Simulation summary

Crystal & Method & Remark & Migration barrier of the Au vacancy (along [1-10]) [eV] & Migration barrier of the Au vacancy (along [22-1]) [eV] & Migration barrier of the Au self-interstitial (along [1-10]) [eV] \\
\hline
Au self-diffusion along the Σ9 (114)[1-10] symmetric tilt grain boundary in fcc Au & RPBE & the same calculation in r2SCAN missed its lab check & 0.15 & 0.30 & 0.04 \\